{"compound": "In5N2Sb3", "space_group": "Cm, #8", "method": "PET-MAD-S 1.6 (machine-learned potential)", "remark": "without LO-TO splitting", "top optical phonon [cm-1]": 486}
{"compound": "magnesium yttrium bismuth oxide (Mg2YBiO6)", "space_group": "R3, #146", "method": "SevenNet-l3i5 (machine-learned potential)", "remark": "without LO-TO splitting", "top optical phonon [cm-1]": 588}
{"compound": "intermetallic Cr7Sn", "space_group": "I4/mmm, #139", "method": "DFT-r2SCAN", "remark": "doubtful; without LO-TO splitting", "top optical phonon [cm-1]": 271}
{"compound": "manganese copper germanide (MnCu14Ge)", "space_group": "P4/mmm, #123", "method": "SevenNet-l3i5 (machine-learned potential)", "remark": "without LO-TO splitting", "top optical phonon [cm-1]": 259}
{"compound": "intermetallic FeCu3Ni3", "space_group": "R3m, #160", "method": "PET-OMat-S (machine-learned potential)", "remark": "without LO-TO splitting", "top optical phonon [cm-1]": 285}
{"compound": "C6H8B2Se4", "space_group": "P-1, #2", "method": "rVV10", "remark": "without LO-TO splitting", "top optical phonon [cm-1]": 3090}
{"compound": "Zr3PdNiCuAl3", "space_group": "P-6", "method": "EAM (force field)", "remark": "doubtful: it relaxed to a cell whose proportions differ from the given one's by over 8%; without LO-TO splitting", "top optical phonon [cm-1]": 334}
{"compound": "NdY2O4Cl", "space_group": "P4/mmm", "method": "MACE-MPA-0 (machine-learned potential)", "remark": "without LO-TO splitting", "top optical phonon [cm-1]": 527}
{"compound": "C8H4Cr2Te8P2", "space_group": "Cmce", "method": "rVV10", "remark": "without LO-TO splitting", "top optical phonon [cm-1]": 2337}
{"compound": "LaFe2Ge", "space_group": "P63/mmc", "method": "DFT-PBEsol", "remark": "without LO-TO splitting", "top optical phonon [cm-1]": 308}
{"compound": "Pt2Ni2GeSi", "space_group": "P4mm, #99", "method": "DFT-HSE06", "remark": "without LO-TO splitting", "top optical phonon [cm-1]": 435}
{"compound": "tantalum iridium oxide (Ta2IrO6)", "space_group": "P-3m1, #164", "method": "DFT-PBEsol", "remark": "without LO-TO splitting", "top optical phonon [cm-1]": 688}
{"compound": "C20H8N2S4", "space_group": "P21, #4", "system": "P = 1.5 GPa", "method": "rVV10", "remark": "without LO-TO splitting", "top optical phonon [cm-1]": 3190}
{"compound": "C6H13ClN2", "space_group": "Cmc21, #36", "method": "rVV10", "remark": "without LO-TO splitting", "top optical phonon [cm-1]": 3070}
{"compound": "C6H8N2O2", "space_group": "P21/c, #14", "method": "rVV10", "remark": "without LO-TO splitting", "top optical phonon [cm-1]": 3104}
{"compound": "silver bismuth selenide (Ag3BiSe4)", "space_group": "I-42m, #121", "method": "PET-OMat-S (machine-learned potential)", "remark": "without LO-TO splitting", "top optical phonon [cm-1]": 164}